[HSE06] MgN₂Ti (Pmc2₁): calculated band gap = 1.7 eV
[PBEsol] LuHf2Ta4N8 (P2/m): calculated band gap = 0.0 eV
[HSE06] Ag₂Ca₃P₄Sn₂ (P3̄m1): calculated band gap = 0.0 eV
[HSE06] O₇RbTl₃V₂ (P3m1): calculated band gap = 4.0 eV